compound	system	method	remark	d31 [pm/V]	d32 [pm/V]	d15 [pm/V]	d24 [pm/V]
polar orthorhombic (space group No. 29) Hf0.5Zr0.5O2 co-substituted with La (12.5% of cation sites) and Ti (6.25% of cation sites) plus compensating O-site vacancies (3.12% of O sites)	σ = 0, Hf13Zr13La4Ti2O62 SQS (one configuration), monodomain, direction 1 = longest axis, direction 3 = +P defined from the fluorite structure	HSE06 hybrid DFT	not checked against measurements	-1.7	-0.9	1.4	10.8